First-principles data

near-interface O interstitial in the o-Hf0.5Zr0.5O2(100)/a-Al2O3 stack, 0.6 Å into the orthorhombic Hf0.5Zr0.5O2 from interface 1, bonded to 1 Al + 1 Hf + 1 O + 1 Zr at charge +2, bonded to 1 Al + 1 Hf + 1 Zr at charge -2 | DFT-HSE06 (remark: one site in one model; a metastable level; the defect moves or rebonds away from this site; this method missed its lab check) | defect charge transition energy (+2/+1) above the valence band edge of orthorhombic Hf0.5Zr0.5O2 1.57 eV | thermodynamic (+2/+1) charge-state transition level below the CB minimum of orthorhombic-phase Hf0.5Zr0.5O2 3.99 eV | trap energy E_T − E_V for the +2/+1 transition, with respect to the a-Al2O3 valence band 1.25 eV | E_CBM(a-Al2O3) − ε(+2/+1) 4.19 eV | defect charge transition energy (0/-1) above the valence band edge of orthorhombic Hf0.5Zr0.5O2 2.85 eV | thermodynamic (0/-1) charge-state transition level below the CB minimum of orthorhombic-phase Hf0.5Zr0.5O2 2.72 eV
O vacancy near the o-Hf0.5Zr0.5O2(100)/a-SiO2 interface, d = 3.0 Å from interface 1, in the o-Hf0.5Zr0.5O2 region | HISS (remark: one site in one model; a nearby site is lower; a lower state of another sort isn't counted; the same calculation in HSE06 missed its lab check) | defect charge transition energy (+2/+1) above the valence band edge of orthorhombic Hf0.5Zr0.5O2 4.75 eV